Simulation summary

[r2SCAN meta-GGA] Pt3 Te2 (space group Cmcm, orthorhombic): volume per atom = 20.0 Å3/atom
[r2SCAN meta-GGA] Pt1 Pu5 Ru2 (space group I4/mcm, tetragonal): volume per atom = 22.8 Å3/atom
[r2SCAN meta-GGA] InTi3N2 (space group P63/mmc): volume per atom = 12.7 Å3/atom
[r²SCAN+D4] Se8 Zr5 (space group Cm, monoclinic): volume per atom = 23.8 Å3/atom
[r2SCAN meta-GGA] Ca2MgMoO6 (space group P21/c): volume per atom = 11.5 Å3/atom
[optB86b-vdW] tungsten(IV) telluride (space group Pmn2₁, orthorhombic): volume per atom = 26.1 Å3/atom
[r2SCAN meta-GGA] In1 O5 V2 (space group Cmcm, orthorhombic): volume per atom = 12.1 Å3/atom
[r²SCAN+rVV10] K1 Li2 S4 Sb1 (space group I4̄2m, tetragonal): volume per atom = 23.4 Å3/atom